TASK run on V_N–2H complex near the Al2SiO5/GaN(0001) interface, distance from interface 1 1.5 Å, within GaN, (0001) Ga-face in contact with Al2SiO5 (remark: one site in one model; a metastable level in HSE06; the defect moves or rebonds away from this site; includes a wider rearrangement of the stack; the same calculation in HSE06 missed its lab check) finished: energy of the +3/+2 transition level relative to the valence-band edge of GaN = 2.08 eV
RPBE on rescaled r²SCAN geometries run on tungsten carbide [P-6m2], unsupported (0001) film with a thickness of 1.28 nm, made, 9 atomic layers, W-terminated on both sides, ordered H adlayer of 6.8 atoms/nm² on the top surface, T = 300 K, transport along [1-100] (remark: not checked against measurements) finished: ballistic conductance normalised to width = 6.75 G₀/nm, area-specific ballistic conductance G_bal/A = 0.407 ×10¹⁵ S/m², ballistic conductance per unit area normalised by its bulk value = 1.48, electrical conductivity normalized to the bulk value for the same constant relaxation time = 1.25, ballistic conductance normalized to the clean-film value in the same crystallographic direction = 1.01
r²SCAN+rVV10//rev-vdW-DF2 run on *HCN → *CN + *H on Ni2Al3(10-11) (Al-terminated) (remark: the same calculation in rev-vdW-DF2 missed its lab check) finished: E_a from the adsorbed reactant = 1.43 eV, transition-state energy referenced to the vapor-phase reactant = -1.24 eV
r²SCAN run on a-InGaZnO (In:Ga:Zn = 2:1:2), Zn atom (bonded to 4 O; 3.78 Å from the defect) at an O vacancy (charge +2; the missing O was bonded to 2 In and 1 Zn; nearest metals In at 2.3 Å, Zn at 2.6 Å, Zn at 2.8 Å, In at 2.9 Å and Zn at 3.2 Å) (remark: not checked against measurements; a learned potential made the glass; without the cell's charged background, about 0.2 eV higher per unit of positive charge; with the core hole its sign may differ) finished: Zn 1s binding energy shift without final-state effects, relative to the Zn average in the defect-free film = 0.11 eV, initial-state Zn 1s core-level binding energy shift relative to the same atom in the defect-free structure = 0.09 eV
r²SCAN run on magnesia [Fm-3m], B-F pair (BMg–FO), charge 0, Cs symmetry, local vibrational mode: the highest of 2 (remark: its lab check passed, but had no case like this) finished: Δω_harm (¹¹B→¹⁰B at defect B) = 32.9 cm-1
HSE06 run on diamond cubic Si [Fd-3m], Sb on Si's site next to Te on Si's site, charge 0, spin 1/2, about C3v symmetry, nucleus: Si with 4 Si at 2.36 Å, 4.46 Å from the atom with the most spin, mean of 3 alike (remark: the cell is far too small for this state; the isotropic part lacks core polarization) finished: smallest-magnitude principal value of the ²⁹Si hyperfine tensor = -21.3 MHz, ²⁹Si A-tensor principal component of second-largest magnitude = -21.6 MHz, silicon-29 hyperfine interaction along the principal axis of strongest coupling = -21.8 MHz
HSE06 run on boron nitride [F-43m], C-Mg pair (CN–MgB), charge +1, spin 1/2, about C1 symmetry, nucleus: N with 3 B at 1.50 to 1.52 Å and 1 Mg at 1.86 Å, 2.91 Å from the atom with the most spin (remark: probably depends on the cell's size) finished: isotropic hyperfine parameter A_iso of ¹⁴N = 2.51 MHz, ¹⁴N anisotropic hyperfine constant b (A∥ = a + 2b) = 3.83 MHz, ¹⁴N NQCC = -2.52 MHz, asymmetry parameter of the electric-field-gradient (EFG) tensor = 0.13, N↑ − N↓ in the atom's Voronoi cell = 0.063 electrons, spin-up minus spin-down s occupation in the atom's PAW sphere = 0.002 electrons
HSE06 (relaxed in HSE06) run on oxygen vacancy in amorphous In–Ga–Sn–O (In:Ga:Sn = 1:1:1), site-averaged value (remark: a learned potential made the glass; not checked against measurements) finished: lowest single-step vacancy migration energy, charge state +2 = 0.79 eV